Calculated properties

crystal & symmetry & system & lab value & functional & result \\
\hline
Al4As3CuSeTe & Imm2, No. 44 & - & - & r²SCAN & magnetic moment per atom 0.00 Bohr magnetons per atom \\
Cs2SnTe4 & Pnma, No. 62 & - & - & DD-RSH-CAM with spin-orbit coupling & calculated Eg 1.33 eV \\
TlCu3In6SiTe13 & P1 & - & - & r²SCAN+rVV10 & bulk modulus 26 GPa \\
AlIrSr2 & R3m, No. 160 & - & - & r²SCAN+rVV10 & shear modulus μ 10 GPa; elastic modulus (E) 27 GPa \\
Ag2BaSe4Sn & I222, No. 23 & - & density = 5.941 g/cm³ (orthorhombic, X-ray density) & r²SCAN & crystal density 5.71 g/cm3; signed distance to the hull of all other phases (positive above) -34 meV/atom; cohesive energy Ec 3.51 eV/atom \\
In4BiTe2 & I41/amd & (321) surface & - & r²SCAN+rVV10 & surface energy 0.38 J m-2 \\
GdH2O2Y & I-42d, No. 122 & (111) face & - & r²SCAN & surface energy 1.02 J m-2 \\
BaMn2O5Y & P4/nmm, No. 129 & - & - & r²SCAN+U & formation energy from the elements -2.84 eV/atom \\
FeAsO4 & I41md & - & FeAsO4 (monoclinic, P21/c): density = 4.32 g/cm³ (single crystal, specific gravity) & r²SCAN+U & crystal density 5.47 g/cm3 \\
As3Fe2Na3Rh & Pmmn, No. 59 & - & - & r²SCAN & volume 18.7 Å³/atom \\
AlO4SiTl & P63, No. 173 & - & - & r²SCAN & formation energy from the elements -2.70 eV/atom \\
BiLa3O10Pd4 & Pm, No. 6 & - & - & r²SCAN & magnetic moment per atom 0.00 Bohr magnetons per atom \\
LiPd4O5 & P42/mmc & - & - & r²SCAN & crystal density 7.10 g/cm3; cohesive energy Ec 3.99 eV/atom; electronic density of states at the Fermi level N(EF) 0.345 per eV per atom \\
potassium cuprate(III) (KCuO2) & Cmcm, No. 63 & temperature: 300 & - & Boltzmann equation in the hybrid HSE06 & average κL at 300 K (HSE06, BTE) 6.50 W/mK; smallest eigenvalue of κ_lat (HSE06, phonon BTE, T = 300 K) 1.81 W/mK; highest-to-lowest directional ratio of lattice thermal conductivity κl at 300 K obtained by solving the BTE with HSE06 8.19; HSE06 mean relative line width of the phonon modes at 300 K from the Peierls-Boltzmann equation 2.70 %; ratio of coherences' conductivity κC to total lattice thermal conductivity at 300 K (Boltzmann equation, HSE06) 5.00 % \\
Y5As4Se & I4/m & - & - & r²SCAN & bulk modulus 83 GPa \\
As4Th3 & I-43d, No. 220 & temperature: 300 & thermal conductivity = 5.44 W/(m K) & r²SCAN & LTC in the direction of easiest heat flow at 300 K from the phonon Boltzmann equation at the r2SCAN level 3.30 W/mK; isotropic average of the lattice thermal conductivity tensor at 300 K without isotopic disorder (phonon Boltzmann equation, r2SCAN meta-GGA) 3.30 W/mK; r2SCAN BTE 4ph share of heat-carrying phonon scattering at T = 300 K 3.8 %; mean free path above which phonons carry half of the heat at 300 K (Boltzmann transport, r²SCAN) 29.4 nm; lattice thermal conductivity κa at 300 K from r2SCAN BTE calculations 3.30 W/mK; BTE-calculated b-direction phonon thermal conductivity κph at 300 K in r2SCAN 3.30 W/mK \\